DFT results

We ran r2SCAN on Sn6SSe3Te2 [C2/m] (-1.2% biaxial strain parallel to (001)) and found that its unit-cell parameter a is 18.63 Å, its b is 4.266 Å, its unit-cell edge length c is 8.701 Å, its ρ_calc is 6.091 g/cm3, its mean nearest-neighbour (NN) spacing is 2.978 Å and its shortest bond length from Te to its first coordination sphere is 3.065 Å.

We ran PET-OMat-S (machine-learned potential) on TiCrAgS4 [P2/m] and found that its atomic volume is 19.2 Å³/atom.

When CdZn4Se5 [I-4m2] (+1.5% shear strain between [110] and [001]) is calculated with PBE, the mean nearest-neighbour (NN) spacing is 2.503 Å, the shortest bond length from Cd to its first coordination sphere is 2.656 Å and the distance from Cd to its farthest first-shell neighbor is 2.663 Å.

We ran PET-OMAD-S (machine-learned potential) on HfZrO4 [Pc] (-1.6% biaxial strain in the (001) plane) and found that its atomic volume is 10.8 Å³/atom.

We ran PBEsol on SnSiO4 [Cmmm] (-0.75% biaxial strain in the (001) plane) and found that its distance from Si to its farthest first-shell neighbor is 1.869 Å and its strain component in the direction normal to (001) is 0.514 %.

We ran PET-OMat-S (machine-learned potential) on AlZr4N3 [P6_3/mmc] and found that its C44 is 116.9 GPa, its VRH Poisson's ratio is 0.238, its polycrystalline longitudinal elastic wave velocity vl is 7.089 km/s, its transverse elastic wave velocity in the polycrystal is 4.158 km/s and its Debye temperature from elastic constants is 564.8 K.

We ran PBE on CuNi [P-3m1] and found that its magnetization M is 0.21 μB per atom.

When ordered CuSe0.5Te0.5 [P-6m2] ([0001] axis strained uniaxially by +1.6%) is calculated with PBEsol (remark: without LO-TO splitting), the ω_max(Γ) is 178 cm⁻¹.

When WNbTa2O8 [P2/m] is calculated with PW91, the ΔEf is -2.47 eV per atom.

We ran PW91 on NiAs-type scandium monotelluride [P6_3/mmc] and found that its ΔEf is -1.20 eV per atom.

When Cd2HgZn3S6 [P3m1] is calculated with PBEsol, the hole effective mass (harmonic mean over directions) is 0.405 m₀.

When ordered Hf0.5Ti0.5O2 [P4/nbm] (Pban symmetry before relaxation) is calculated with PW91, the atomic volume is 10.6 Å³/atom.

We ran rev-vdW-DF2 on chromium disulfide (CrS2) [P-3m1] ([1-100] axis strained uniaxially by +2.4%) and found that its atomic volume is 16.9 Å³/atom.

When NbTaLi2O6 [Fm-3m] is calculated with PBE, the me* is 0.41 m₀.

When Cr3NiNa2O8 [R-3m] is calculated with PBE+U, the largest atomic spin magnetic moment is 2.310 μB.

When FeCoB [Cm] (-0.8% uniaxial strain along [010]) is calculated with PET-OMat-S (machine-learned potential), the energy relative to the unstrained structure is 0.557 meV atom⁻¹ and the stress along the uniaxial loading direction (positive for tension) is -2.460 GPa.

When GeSb2Se4 [R-3m] (sheared by +3.38% between the [11-20] and [0001] axes) is calculated with PBEsol (remark: doubtful), the density of states N(E) averaged over approximately EF ± 0.2 eV is 0.354 states/eV per atom.

When ordered Hf0.6Zr0.4Se2 [P-3m1] (+0.5% biaxial strain parallel to (0001)) is calculated with PBE+D3(BJ), the softest optical mode frequency at q = 0 (negative if unstable) is 14.26 cm⁻¹.

We ran PBE+rVV10L on MoCoCdAl9 [P-6m2] (remark: doubtful: the average over energy may be far from the value at the Fermi level itself, and can even change the other way) and found that its density of states N(E) averaged over approximately EF ± 0.4 eV is 0.475 states/eV per atom.

When Pd3Pt2Ge2Si3 [P3m1] is calculated with MS2, the density of states N(E) averaged over approximately EF ± 0.2 eV is 0.399 states/eV per atom.

When Ta2N2PBr [Pc] is calculated with rev-vdW-DF2, the calculated E_gap is 0.00 eV.

We ran HSE06@PBE on NaHSO4 [P21/c] and found that its calculated Eg^dir is 7.781 eV.

When WTi [Cmmm] is calculated with r2SCAN, the density of states N(E) averaged over approximately EF ± 0.2 eV is 1.316 states/eV per atom and the ⟨vF⟩ is 4.075 10⁵ m/s.

We ran PBE+D2 on H2CoO2 [P-3m1] (remark: doubtful: it includes the strain energy of another functional's geometry) and found that its ΔEf is -0.83 eV per atom. As measured, it has a formation enthalpy of -539.7 kJ/mol (pink, 298.15 K).